We ran r2SCAN on HSE06 geometries on a pair made of Mg on the Hf site and Ta on the Hf site (Mg_Hf–Ta_Hf) in ferroelectric orthorhombic hafnium oxide (charge -2, spin 1/2, about C1 symmetry, nucleus: Hf with 7 O at 2.05 to 2.25 Å, 3.56 Å from the atom with the most spin) (remark: hardly checked against measurements for such a metal; the electron may be partly the host's own; the isotropic part lacks core polarization) and found that its isotropic hyperfine coupling constant of ¹⁷⁷Hf is 7.55 MHz and its dipolar ¹⁷⁷Hf hyperfine coupling constant T (A∥ = a_iso + 2T) is -0.25 MHz. When the reaction Zn-O + H2 → Zn-H + H-O of one molecule with one Zn-O bond in ZnSnO3 in non-crystalline form (for cleavage of one typical 2.07 Å bond between the Zn under attack (bound to 4 O) and the departing O (bound to 3 Zn and 1 Sn, at 80°, 109° and 125° to that bond)) is calculated with r2SCAN+rVV10 (remark: a learned potential made the glass; other bonds change too; the energy may include a settling of the glass), the zero-point vibrational energy correction for the pre-reactive complex with respect to the separated molecule and glass is 0.18 eV. We ran r2SCAN meta-GGA on a pair made of Ga on the In site and Ti on the In site (Ga_In–Ti_In) in bixbyite indium oxide (charge +1, on the In site with 6 O at 2.13 to 2.23 Å, atom: O with 1 Ti at 1.86 Å and 2 In at 2.21 to 2.26 Å, 1.9 Å from the defect) and found that its ground-state Bader charge of O is -1.22 e and its shift in the QTAIM atomic charge of O from its value in the defect-free crystal is 0.07 e. We ran r2SCAN meta-GGA on the recoil ejection of OH from the surface of hydroxylated monoclinic ZrO2(001), with 7.5 bridging OH per nm² (kick along the outward normal to the group OH as a whole, which has 2 O-Zr bonds to the surface and whose O lies 0.48 Å below the highest atom, 1.07 nm² cell at 0 K) and found that its pre-kick mean O-Zr bond length to the surface is 2.19 Å, its O-H bond distance internal to the group, pre-kick is 0.96 Å, its group Bader charge q_Bader before recoil is -0.67 e, its Bader effective charge of the struck oxygen atom before momentum transfer is -1.32 e and its mean partial charge from Bader analysis on the zirconium attached to it before momentum transfer is 2.64 e. When gaseous YCl2(NEt2) (name: dichloro(diethylamido)yttrium) is calculated with binary-encounter-Bethe (BEB) theory on Hartree-Fock orbitals with an ωB97M-V threshold (remark: not checked against measurements), the k_ion (Maxwellian electrons, kBT = 2 eV) is 6.4e-16 m³/s, the k_ion (Maxwellian electrons, kBT = 3 eV) is 4.8e-15 m³/s, the k_ion (Maxwellian electrons, kBT = 5 eV) is 3e-14 m³/s and the k_ion (Maxwellian electrons, kBT = 10 eV) is 1.6e-13 m³/s. We ran RPBE on rescaled rev-vdW-DF2 geometries on H in place of one Si atom 2.5 Å below the Si-terminated tetragonal MoSi2(112) surface (H sits at the side of the vacancy, whose formation is included) (remark: the same calculation in rev-vdW-DF2 missed its lab check on pure metals; metastable, as a structure with a displaced host atom lies lower) and found that its ΔE_sub for H replacing Si, gas-phase ½ H2 and solid Si references is 1.78 eV and its segregation energy E_seg with respect to the same type of site at a depth of 4.4 Å (negative if this site is favoured) is -0.66 eV. When Co on the Sn site (Co_Sn) in cassiterite (tin dioxide) (charge -1, spin 2, about D2h symmetry, nucleus: Sn with 6 O at 2.04 to 2.09 Å, 3.15 Å from the atom with the most spin, mean of 2 alike) is calculated with HSE06 hybrid DFT (remark: the isotropic part lacks core polarization), the isotropic ¹¹⁹Sn hyperfine coupling constant A_iso is 37.2 MHz and the ¹¹⁹Sn dipolar hyperfine coupling T (A∥ = a_iso + 2T) is 0.54 MHz. We ran LAK on r2SCAN geometries on an O atom (bonded to 2 In and 1 Ga at 1.87 to 2.15 Å) in amorphous In-Ga-O with In:Ga = 2:1 (quenched sample no. 3, free of defects) (remark: such values missed their lab check; a learned potential made the glass) and found that its ¹⁷O quadrupolar coupling constant C_Q is 4.48 MHz. When Ce on Zn's site in Zn4SeS3 (space group P-43m) (an ordered alloy) is calculated with HSE06 hybrid DFT (remark: this charge state isn't settled), the d_min(Ce–S), q = +1 is 2.67 Å and the magnitude of the Ce displacement from its lattice site for defect charge +1 is 0.24 Å. We ran PBEsol ΔSCF on r2SCAN geometries on vanadium on the Si site in 4H-silicon carbide (4H polytype, charge +1, on the Si site with 4 C at 1.89 to 1.90 Å, atom: C with 1 V at 1.91 Å and 3 Si at 1.91 Å, 1.9 Å from the defect) (remark: such values missed their lab check) and found that its C 1s BE shift referenced to the same crystallographic site in the pristine host is 0.45 eV and its C 1s BE shift referenced to the mean over C sites in the pristine host is 0.43 eV. We ran HISS on interstitial hydrogen in amorphous indium silicon oxide (In:Si = 5:1) (remark: a learned potential made the glass; not checked against measurements) and found that its intersite standard deviation of the (+1/-1) level position (hydride centres only in the -1 state) is 0.17 eV. We ran r2SCAN meta-GGA on an oxygen–silicon divacancy (v_O–v_Si) in disilicon dinitride oxide (Si2N2O) (space group Cmc2_1) (lowest-energy configuration for each charge state) (remark: not checked against measurements) and found that its relaxation volume in charge state -1 with the Fermi level at the valence band maximum is 6.7 Å3 and its defect relaxation volume in charge state -1 at EF = E_CBM is -3.9 Å3. When the TS geometry for migration of atomic fluorine into the NiAl(100) surface terminated by Al (adsorbed F at 4.5 nm⁻² (3/cell), least-bound atom only, rest left on the surface, connecting its best site in the top 2.15 Å with its best site 2.15–4.3 Å into the slab) is calculated with rev-vdW-DF2, the F local-mode frequency, lower of two normal to the migration path, host frozen is 328 cm⁻¹ and the F local vibrational mode (LVM) frequency, higher of two normal to the migration path, host frozen is 421 cm⁻¹. We ran GGA-PBEsol on Sc:HfO2 in the antipolar Pbca phase, 6.25 cation% Sc, with compensating V_O on 1.56% of O sites (in-plane lattice fixed to the polar phase's (111) plane at -2% biaxial strain, most stable orientation of this phase, one Hf30Sc2O63 special quasirandom structure) (remark: not checked against measurements) and found that its relative energy with respect to the ferroelectric Pca2_1 film is -21.6 meV per formula unit. When the reaction CoCp(CO)2 → Co(C5H5)(CO)* + CO* (dissociative adsorption) on Au(111) surface, no adsorbates or surface termination groups (A = 1.16 nm² per surface cell) is calculated with transition-state theory on RPBE//r2SCAN+rVV10 (remark: r2SCAN+rVV10 missed its lab check on barriers), the log10 of the gas-surface reaction rate in s⁻¹ per free site at a reactant gas pressure of 1 Torr and 100 °C is -21.1, the log10 of the gas-surface reaction rate in s⁻¹ per free site at a reactant gas pressure of 1 Torr and 200 °C is -16.5, the log10 of the gas-surface reaction rate in s⁻¹ per free site at a reactant gas pressure of 1 Torr and 300 °C is -13.5 and the log10 of the gas-surface reaction rate in s⁻¹ per free site at a reactant gas pressure of 1 Torr and 400 °C is -11.3. When the aqueous cleavage of the Si-Sb bond of SiH2(OH)-SbH2 (a cluster model of antimony-doped silicon) by NH2O⁻ (3 further explicit waters, etchant at 1 mol/L, associative path) is calculated with LC-ωPBE-D3(BJ)/SMD//B3LYP-D4 (remark: this method missed its lab check; the change with temperature is unreliable), the log10(k_Eyring/s⁻¹) per bond at 80 °C with 1 mol/L etchant is 7.1. When a pair made of Ga on the Al site and Hf on the Al site (Ga_Al–Hf_Al) in θ-alumina (lowest-energy configuration for each charge state) is calculated with HSE06 hybrid DFT (remark: its two charges lie on unlike sites or axes; not checked against measurements), the (+/-) CTL above the VBM is 5.38 eV, the rate of change with pressure of ET − EV for the (+1/-1) level is 1 meV/GPa and the pressure coefficient of the energy separation from the (+1/-1) level up to the CBM is 45 meV/GPa. We ran HSE06 (relaxed in HSE06) + transition-state theory with r2SCAN prefactors on interstitial H in amorphous In-W oxide (In:W = 14:1) (156-atom sample no. 2) (remark: a learned potential made the glass; the activation energy is too high, to judge by measurements on In-Ga-Zn oxides) and found that its activation energy for defect diffusion (charge +1, 100–400 °C) is 0.97 eV and its lg(D0 / cm² s⁻¹), charge state +1, Arrhenius fit over 100–400 °C is -1.2. We ran TASK on a V_N+H defect near the interface of a pseudomorphic Al0.25Ga0.75N film on GaN(0001) (1.0 Å into the Al0.25Ga0.75N from interface 1, the Ga face, (0001), of GaN against Al0.25Ga0.75N) (remark: one site in one model; shallow levels aren't counted; the passivant doesn't stay bonded at the defect) and found that its most stable defect charge state with the Fermi energy at the valence-band maximum of GaN is 2 e and its stable defect charge state at EF = EC of GaN is 0.00 e. When hafnium diboride (HfB2) (space group P6/mmm) (AlB2-type phase, under pure shear stress on (0001) along [2-1-10]) is calculated with GGA-PBEsol, the true shear stress at a shear strain of 21% is 42.8 GPa, the true shear stress at a shear strain of 24.5% is 44.6 GPa, the true shear stress at a shear strain of 28% is 45.1 GPa and the true shear stress at a shear strain of 31.5% is 44.1 GPa. When interstitial H near the Si(001)/HfO2 interface (0.5 Å into the Si from interface 2, the lower (001) face of Si against HfO2, bonded to 1 O at charge +1, bonded to 2 Hf at charge -1) is calculated with HSE06 hybrid DFT (remark: one site in one model; its depth differs with its charge; this method missed its lab check), the defect effective U parameter centered on charge state 0 is -2.85 eV. When the band of the O-H stretch of OH bonded to Hf (the 2nd highest in wavenumber of 3 such; one mode per cell) at the reacting site before the step Hf-O-H* + AlMe3 → Hf-O-AlMe2* + CH4 (earlier: HfCl4 binds at O-H and loses Cl as HCl, then H2O replaces the grafted group's Cl with OH, releasing HCl (three times)) on α-cristobalite SiO2(101) with 4.9 single silanols per nm² (1.6 nm² cell) is calculated with r2SCAN+rVV10, the average length of the stretching bonds is 0.959 Å and the bond-projected interatomic force constant in Cartesian coordinates is 51.2 eV/Å². When Rh dissolved in cobalt disilicide (CoSi2) (space group Fm-3m) (chemical potentials bounded by the elemental phases or spontaneous vacancy formation, competing compounds not considered) is calculated with optB86b-vdW on r2SCAN geometries (remark: not checked against measurements), the equilibrium interstitial diffusion activation energy Q in the Co-rich limit, measured from its lowest-energy site is 2.47 eV and the equilibrium interstitial diffusion activation energy Q in the Si-rich limit, measured from its lowest-energy site is 3.12 eV. When the gas-phase protolysis Co(CH2CHCH2)(CO)3 + HI → CoI(CO)3 + CH3CHCH2 is calculated with ωB97X-D3(BJ), the ΔSr(T = 298 K, P = 1 bar) is 69.3 J/(mol K) and the ΔZPE_rxn is 2.5 kJ/mol.